Computed values

rev-vdW-DF2 gives the surface reaction SiH$_3$SiH$_2$SiH$_2$_ads → SiH$_2$SiH$_2$_ads + SiH$_3$_ads at the Co/Si-terminated (100) surface of CoSi (remark: not checked against measurements; an adsorbate has partly split) a ΔE of reaction with adsorbates at infinite separation of 0.04 eV.
optB88-vdW//r²SCAN+rVV10 gives the reaction Ru(tmm)(CO)3 → Ru(tmm)(CO)2* + CO* (Ru(tmm)(CO)3 = tricarbonyl(trimethylenemethane)ruthenium) at a full inhibitor layer of bis(dimethylamino)dimethylsilane (bound by SiMe2(NMe2)2 → SiC6H17N2* + ½ H2; 1.9 per nm²) on clean (0001) surface of ruthenium (1.57 nm² cell) (remark: not checked against measurements; the inhibitors move aside, over an unknown barrier) a final-state energy with products adsorbed, relative to reactants at infinite separation of -1.81 eV.
optB88-vdW//r²SCAN+rVV10 gives the reaction [C2H5O]* + Mo(NtBu)2(NMe2)2 → NMe2* + [C2H5O]Mo(NtBu)2(NMe2) (Mo(NtBu)2(NMe2)2 = bis(tert-butylimido)bis(dimethylamido)molybdenum) at a full inhibitor layer of ethanol (bound by EtOH → C2H5O* + ½ H2; 6.7 per nm²), less one molecule per cell, on clean (110) surface of tungsten (1.48 nm² cell) (remark: not checked against measurements; the reference layer relaxed to a lower form) a final-state energy with products adsorbed, relative to reactants at infinite separation of -0.06 eV.
RPBE//rev-vdW-DF2 gives the reaction cyclo[CH2CH2CH2CH2CH2]* → cyclo[CH2CH2CH2CH2CH]* + H* on Al/Ni-terminated NiAl(110) (remark: not checked against measurements) a ΔE of reaction with adsorbates at infinite separation of 1.05 eV.
optB88-vdW//rev-vdW-DF2 predicts that the reaction Cu(CF3C(O)CC(CF3)O)(cod)* → Cu(cod)* + CF3C(O)CC(CF3)O* on Al-terminated θ-CuAl2(001) (cod: 1,5-cyclooctadiene) (remark: this method puts whole depositions too far uphill) has a ΔE of reaction with adsorbates at infinite separation of -0.61 eV.
rev-vdW-DF2//r²SCAN+rVV10 gives the reaction Ge-H* + Hf(NMe2)4 → Ge-Hf(NMe2)3* + HNMe2 (Hf(NMe2)4 = tetrakis(dimethylamido)hafnium) on dimerized (100) face of Si$_{0.5}$Ge$_{0.5}$ (2×1 reconstruction, every dimer atom singly H-terminated) (1.22 nm² cell) (remark: not checked against measurements; one random arrangement of the alloy) a final-state energy with products adsorbed, relative to reactants at infinite separation of -0.98 eV, a reaction energy including product desorption, relative to the separated reactants of -0.34 eV, a reaction energy including product desorption, relative to the separated reactants, with the surface annealed of -0.45 eV and a product desorption energy of 0.64 eV.
RPBE//rev-vdW-DF2 gives the reaction Mo(cyclo[CCHCHCHCH])* → Mo* + cyclo[CCHCHCHCH]* on Si-terminated tetragonal MoSi2(112) (remark: this method puts whole depositions too far uphill) a ΔE of reaction with adsorbates at infinite separation of 2.17 eV.
r²SCAN+rVV10//rev-vdW-DF2 gives scission of TiCl* into Ti* and Cl* on a TiN(100) surface exposing both N and Ti (remark: this method puts whole depositions too far uphill) a ΔE of reaction with adsorbates at infinite separation of 1.28 eV.